First-principles data

Formula	Case	Method	Remark	Result
non-crystalline In-Ga oxide of metal composition In:Ga = 3:1	O atom (bonded to 2 In and 2 Ga at 1.85 to 2.60 Å), pristine structure from quench run 4	HSE06 on r²SCAN geometries	such values missed their lab check; a learned potential made the glass	nuclear quadrupole coupling constant C_Q of ¹⁷O 2.92 MHz
non-crystalline InGaZnO4	O atom (bonded to 1 In, 1 Ga and 1 Zn; 3.80 Å from the defect) at an O vacancy (charge +2; the missing O was bonded to 1 In, 2 Ga and 1 Zn; nearest metals Ga at 2.3 Å, In at 2.4 Å, Ga at 2.5 Å, Ga at 2.8 Å and Zn at 2.9 Å)	r²SCAN	such values missed their lab check; a learned potential made the glass; the sign means little, as η is near 1	nuclear quadrupole coupling constant C_Q of ¹⁷O 4.46 MHz; quadrupolar asymmetry 0.97
amorphous InGaZnO_x (In/Ga/Zn molar ratio 4/2/3)	O atom (bonded to 2 In, 1 Ga and 1 Zn; 3.86 Å from the defect) at interstitial H (charge +1; as a hydroxyl; nearest metals Zn at 2.2 Å, Zn at 2.6 Å, In at 2.6 Å, In at 2.7 Å and In at 2.8 Å)	LAK on r²SCAN geometries	such values missed their lab check; a learned potential made the glass	nuclear quadrupole coupling constant C_Q of ¹⁷O -2.14 MHz
amorphous In-Zn oxide (In:Zn = 1:3)	O atom (bonded to 2 In and 2 Zn; 3.15 Å from the defect) at interstitial H (charge -1; as a hydroxyl; nearest metals Zn at 2.2 Å, In at 2.4 Å, Zn at 2.5 Å, In at 2.6 Å and Zn at 2.6 Å)	HSE06 on r²SCAN geometries	such values missed their lab check; a learned potential made the glass; it may ionize in a larger cell; metals trap two of the electrons, and in HSE06 such forms are almost never as stable as charge +1; includes a lasting rearrangement of the glass	nuclear quadrupole coupling constant C_Q of ¹⁷O 3.65 MHz